Calculations on hexagonal ScGaO₃ [P6₃/mmc] (under biaxial strain of +2.4% in the (112̄0) plane) with HSE06 yield a calculated smallest direct gap of 4.524 eV.
Calculations on tetragonal Hf₃NbO₈ [I4̄2m] with PBEsol (remark: doubtful: the average over energy may be far from the value at the Fermi level itself, and can even change the other way) yield a density of states within about 0.4 eV of the Fermi level of 0.340 states/eV per atom.
Calculations on SiGeO4 [Cmmm] with PBEsol yield a calculated band gap of 3.04 eV.
Calculations on trigonal HgZn₅S₆ [P3m1] with PBE yield a hole mass (harmonic mean over directions) of 0.521 m_e.
With r2SCAN, we obtain for metallic silver (Ag) (+3% uniaxial deformation along [110]) (remark: doubtful) an energy relative to the unstrained cell of 0.153 meV/atom.
Calculations on an isolated sheet of aurous bromide (AuBr) with PBEsol yield a lowest optical phonon at the zone centre (negative if imaginary) of 34.30 cm⁻¹.
Calculations on rhombohedral GST-124 (GeSb₂Te₄) [R3̄m] (+1% uniaxial deformation along [11̄00]) with LDA yield a calculated band gap of 0.00 eV.
Calculations on tetragonal ScInN₂ [P4/mmm] (-1% uniaxial deformation along [110]) with PBEsol yield a mean transverse strain of 0.289 %.
Calculations on monoclinic Mn₂IrCo [C2/m] (P = 5 GPa) with PBEsol (remark: not the ground state) yield a net moment of 0.19 μB per atom.
Calculations on tetragonal YAlN₂ [P4/mmm] with PBEsol yield an energy of formation of -1.17 eV per atom.
With MEAM (force field), we obtain for CoCu [Pm-3m] (remark: without LO-TO splitting) a top optical phonon of 244 cm⁻¹.
With vdW-DF-cx, we obtain for wurtzite cadmium monosulfide (biaxially strained by +2% in the (101̄0) plane, cell otherwise fixed) a lowest optical phonon at the zone centre (negative if imaginary) of 35.71 cm⁻¹.